DFT results

We ran r²SCAN on K on the Sc site in ordered Sc0.125Al0.875N in Cm, No. 8 (chemically ordered alloy) and found that its Bader charge of the K atom in charge state -2 is 0.67 e.

We ran r2SCAN+rVV10 on interstitial K in trigonal tellurium and found that its Bader charge of the K atom in charge state +1 is 0.71 e.

When interstitial K in ordered Mg0.125Zn0.875Se in F-43m, No. 216 (chemically ordered alloy) is calculated with r²SCAN, the Bader charge of the K atom in charge state +1 is 0.67 e.